DFT results

Task: estimate the r2SCAN result for an O atom (bonded to 1 Ga and 3 Zn; 2.94 Å from the defect) at interstitial H (charge +1; as a hydroxyl; nearest metals Zn at 2.4 Å, Zn at 2.5 Å, Ga at 2.6 Å, In at 2.8 Å and Zn at 2.8 Å) in InGaZnO4 (amorphous, quench rate = 270 K/ps) (remark: such values missed their lab check; a learned potential made the glass; includes a lasting rearrangement of the glass).
Answer: quadrupole coupling C_Q of ¹⁷O -3.47 MHz and field-gradient asymmetry η 0.13